First-principles data

DFT-r2SCAN gives GaV$_6$C$_4$ [Cmcm] a formation enthalpy of -0.57 eV/atom.

r2SCAN+rVV10 gives Mo$_2$ScRbO$_8$ [P$\bar{3}$m1] a formation enthalpy of -2.59 eV/atom.

r2SCAN+rVV10 predicts that MnZn$_3$S$_4$ [P3m1] has a formation enthalpy of -0.99 eV/atom.

r2SCAN+rVV10 predicts that Li$_2$GeTe$_3$ [Cmc2$_1$] has a formation enthalpy of -0.58 eV/atom.